Calculations on oxygen interstitial near the heterointerface of an amorphous HfO2 film on amorphous SiO2 (6.0 Å deep in the amorphous HfO2 measured from interface #1, number of bonds: 2 to O for charge +2 e, 3 to Hf for charge -2 e) with r2SCAN (remark: one site in one model; shallow levels aren't counted; includes a wider rearrangement of the stack; the defect moves or rebonds away from this site; its depth differs with its charge) yield a stable charge with the Fermi level at the VBM of amorphous HfO2 of 2 e and a stable charge with the Fermi level at the CBM of amorphous HfO2 of -2 e. With HSE06, we obtain for interstitial H near the interface of amorphous HfO2 on amorphous Al2O3 (2.7 Å into the amorphous HfO2 from interface 1, bonded to 1 O at charge +1, bonded to 2 Hf at charge -1) (remark: one site in one model; shallow levels aren't counted; includes a wider rearrangement of the stack; its depth differs with its charge) a stable charge with the Fermi level at the VBM of amorphous HfO2 of 1 e and a stable charge with the Fermi level at the CBM of amorphous HfO2 of -1 e.